Computed values

We ran r²SCAN on Mn2Rh6B (Fm-3m) and found that its nearest-neighbour bond length d(Rh–B) is 2.03 Å and its nearest-neighbour bond length d(Mn–Rh) is 2.77 Å.

When CdCu$_{2}$Pr$_{2}$ (C2/m) is calculated with r²SCAN, the d$_{NN}$(Cu–Cu) is 2.52 Å, the nearest-neighbour bond length d(Cu–Cd) is 2.97 Å and the nearest-neighbour bond length d(Pr–Cu) is 3.03 Å.

When Sc$_{7}$PS$_{5}$ (Cmcm) is calculated with r²SCAN, the nearest-neighbour bond length d(Sc–S) is 2.49 Å and the nearest-neighbour bond length d(Sc–P) is 2.61 Å.

When Mo$_{2}$YB$_{6}$ (Immm) is calculated with r²SCAN, the d$_{NN}$(B–B) is 1.72 Å, the nearest-neighbour bond length d(Mo–B) is 2.23 Å and the nearest-neighbour bond length d(Y–B) is 2.78 Å.

When Be$_{15}$Ni$_{2}$Hf$_{2}$ (R$\bar{3}$m) is calculated with r²SCAN, the d$_{NN}$(Be–Be) is 2.12 Å, the nearest-neighbour bond length d(Ni–Be) is 2.28 Å and the nearest-neighbour bond length d(Hf–Ni) is 2.61 Å.

When AlRu$_{3}$Ge$_{2}$ (Cmmm) is calculated with r²SCAN, the nearest-neighbour bond length d(Ru–Ge) is 2.55 Å and the nearest-neighbour bond length d(Ru–Al) is 2.58 Å.

We ran r²SCAN on BaPH (R3m) and found that its nearest-neighbour bond length d(P–H) is 1.44 Å and its nearest-neighbour bond length d(Ba–H) is 2.86 Å.

When InTi$_{3}$O (Cmcm) is calculated with r²SCAN, the nearest-neighbour bond length d(Ti–O) is 2.05 Å and the nearest-neighbour bond length d(Ti–In) is 2.78 Å.

When Ca$_{6}$As$_{2}$PN (P2$_{1}$/c) is calculated with r²SCAN+rVV10, the nearest-neighbour bond length d(Ca–N) is 2.44 Å, the nearest-neighbour bond length d(Ca–P) is 2.75 Å and the nearest-neighbour bond length d(Ca–As) is 2.95 Å.

When V$_{2}$O$_{8}$S (Pnma) is calculated with r²SCAN+rVV10, the nearest-neighbour bond length d(S–O) is 1.42 Å and the nearest-neighbour bond length d(V–O) is 1.62 Å.

We ran r²SCAN+rVV10 on IrGd$_{6}$Cl$_{11}$ (C2/m) and found that its nearest-neighbour bond length d(Gd–Ir) is 2.50 Å and its nearest-neighbour bond length d(Gd–Cl) is 2.75 Å.

When RbNa$_{2}$C$_{2}$O$_{6}$ (C2/m) is calculated with r²SCAN, the nearest-neighbour bond length d(C–O) is 1.27 Å, the nearest-neighbour bond length d(Na–O) is 2.24 Å and the nearest-neighbour bond length d(Rb–O) is 3.14 Å.